| compound | case | theory | remark | Ga-69 isotropic HFCC [MHz] | smallest-magnitude principal value of the ⁶⁹Ga hyperfine tensor [MHz] | ⁶⁹Ga hyperfine principal value (intermediate in magnitude) [MHz] | ⁶⁹Ga hyperfine coupling A_zz (largest-magnitude principal value) [MHz] |
|---|---|---|---|---|---|---|---|
| amorphous Ga2O3 | Ga atom (neighbours O at 1.85, 1.87, 1.95 and 1.96 Å; H at 2.00 Å; nearest metal Ga at 3.12 Å; 1.83 Å from the defect) at an O vacancy holding one H (charge 0; as H on metal; the missing O was bonded to 3 Ga; nearest metals Ga at 1.8 Å, Ga at 2.0 Å, Ga at 2.6 Å, Ga at 2.7 Å and Ga at 3.0 Å) | r²SCAN | not checked against measurements; a learned potential made the glass; it may ionize in a larger cell; this method's Ga and In couplings were 30 to 70% too small in two measured radicals; the isotropic part lacks core polarization; this form is never the stable one in HSE06 | 299 | 293 | 294 | 310 |
| amorphous InGaZnO4 (cooled at 3 K/ps) | Ga atom (neighbours O at 1.85, 1.91, 2.00, 2.01 and 2.06 Å; nearest metal In at 3.03 Å; 2.21 Å from the defect) at interstitial H (charge 0; as H on metal; nearest metals Zn at 1.8 Å, Ga at 2.2 Å, Zn at 2.4 Å, Zn at 2.6 Å and Ga at 2.7 Å) | HSE06 on r²SCAN geometries | a learned potential made the glass; this method's Ga and In couplings were 30 to 70% too small in two measured radicals; the isotropic part lacks core polarization; this form is never the stable one in HSE06 | -94.3 | -91.4 | -93.7 | -97.9 |
| amorphous oxide of Ga and Zn in the atomic ratio 5:1 | Ga atom (neighbours O at 1.79, 1.84, 1.89 and 1.92 Å; nearest metal Ga at 3.01 Å; 4.45 Å from the defect) at an O vacancy holding one H (charge 0; as H on metal; the missing O was bonded to 3 Ga; nearest metals Ga at 1.7 Å, Ga at 1.8 Å, Ga at 2.4 Å, Ga at 3.4 Å and Ga at 3.7 Å) | LAK on r²SCAN geometries | not checked against measurements; a learned potential made the glass; the isotropic part lacks core polarization; this form is never the stable one in HSE06 | 16.7 | 14.7 | 15.2 | 20.3 |
| amorphous oxide of Ga and Zn in the atomic ratio 2:1 | Ga atom (neighbours O at 1.79, 1.82, 1.86 and 1.88 Å; nearest metal Ga at 3.10 Å; 4.55 Å from the defect) at an O vacancy (charge +1; the missing O was bonded to 2 Ga and 2 Zn; nearest metals Ga at 1.8 Å, Zn at 2.1 Å, Ga at 2.4 Å, Zn at 2.5 Å and Ga at 3.4 Å) | r²SCAN | not checked against measurements; a learned potential made the glass; this method's Ga and In couplings were 30 to 70% too small in two measured radicals; the isotropic part lacks core polarization; this form is never the stable one in HSE06 | 66.4 | 63.3 | 63.7 | 72.0 |